| crystal | case | functional | remark | result |
|---|---|---|---|---|
| AlN:Zn,Hf (12.5 and 12.5 cat%, respectively), layered hexagonal structure with the layers fixed flat | stress-free, one quasi-random Al36Zn6Hf6N48 cell | HSE06 on r2SCAN+rVV10 geometries | this method missed its lab check | calculated bandgap energy (counting any defect levels) 2.47 eV |
| ZrO2:Ga (12.5 cat%) in the monoclinic P21/c phase with compensating V_O on 3.12% of sites | stress-free, one quasi-random Zr28Ga4O62 cell | HSE06 on r2SCAN+rVV10 geometries | not checked against measurements | calculated bandgap energy (counting any defect levels) 5.19 eV |
| Gd-substituted wurtzite AlN (41.7% cation-site substitution) | stress-free, one quasi-random Al28Gd20N48 cell, uniform polarization reversal through the layered hexagonal structure | HSE06 on r2SCAN+rVV10 geometries | 4f levels left out | calculated bandgap energy (at the transition state) 2.03 eV |
| cubic rocksalt (B1) Al0.75Sc0.25N doped with germanium on 18.8% of the cation sites, charge-balanced by vacancies on 6.25% of the cation sites | stress-free, one quasi-random Al24Sc12Ge9N48 cell | r2SCAN meta-GGA | the same calculation in HSE06 missed its lab check | calculated bandgap energy (counting any defect levels) 2.11 eV |
| HfO2:Sc (6.25 cat%) in the monoclinic P21/c phase with compensating V_O on 1.56% of sites | clamped to the polar phase's (001) plane at 0% biaxial strain, in its own lowest orientation, one quasi-random Hf30Sc2O63 cell | r2SCAN+rVV10 | not checked against measurements | calculated bandgap energy (counting any defect levels) 4.08 eV |
| Ce-doped tetragonal Hf0.25Zr0.75O2 (P42/nmc) with 6.25% of the cation sites substituted | stress-free, one quasi-random Zr23Hf7Ce2O64 cell | HSE06 on r2SCAN+rVV10 geometries | not checked against measurements | calculated bandgap energy (counting any defect levels) 4.28 eV |
| layer-ordered wurtzite GaN with Sc on 41.7% of cation sites, filling one basal plane after the next adjacent one | stress-free, Ga28Sc20N48 cell, lowest unconstrained path found for polarization reversal in 48 formula units | HSE06 on r2SCAN+rVV10 geometries | - | calculated bandgap energy (at the transition state) 3.30 eV |
| 180° domain wall on the (10-10) plane in wurtzite AlN | the zigzag inversion boundary IDB*, at +1% biaxial strain across the polar axis | HSE06 on r2SCAN+rVV10 geometries | not checked against measurements; small changes of the gap are unreliable | calculated bandgap energy (of a single domain, on the supercell's k-mesh) 5.41 eV; calculated bandgap energy (with the walls, on the supercell's k-mesh) 5.30 eV; VBM energy measured from the VBM of a single domain 0.08 eV; conduction band edge relative to a single domain's -0.03 eV |
| 180° domain wall on the (31-40) plane in wurtzite SiC | an IDB* with a kink every 3½ cells, whose step moves those kinks, at -4% biaxial strain across the polar axis | r2SCAN+rVV10 | not checked against measurements; small changes of the gap are unreliable | calculated bandgap energy (of a single domain, on the supercell's k-mesh) 2.15 eV; calculated bandgap energy (with the walls, on the supercell's k-mesh) 2.31 eV; VBM energy measured from the VBM of a single domain -0.05 eV; conduction band edge relative to a single domain's 0.11 eV |
| Ti-site-substituted SrTiO3 in the perovskite structure (2 Sn per 8 f.u.) | one quasi-random cell, stress-free, space group Cmc21 | HSE06 on r2SCAN+rVV10 geometries | not checked against measurements; its symmetry isn't settled | calculated bandgap energy 3.68 eV |
| 4-layer stack of GaS in AbbA BccB CaaC AbbA stacking | sites lettered from the bottom, anions in capitals | rev-vdW-DF2 | not checked against measurements | calculated bandgap energy 1.74 eV |
| tetragonal (P42/nmc) ZrO2 with Li on 6.25% of the cation sites and compensating vacancies on 4.69% of the O sites | stress-free, one quasi-random Zr30Li2O61 cell | HSE06 on r2SCAN+rVV10 geometries | not checked against measurements | calculated bandgap energy (counting any defect levels) 5.53 eV |